CdHgZn2Te4 [P-4m2]
functional: PBEsol+D3
minimum optical phonon frequency ω_min at the Γ point (imaginary modes negative): 17.39 cm⁻¹

Ir4Tl4AlB [C2/m]
functional: PBEsol
minimum optical phonon frequency ω_min at the Γ point (imaginary modes negative): 48.87 cm⁻¹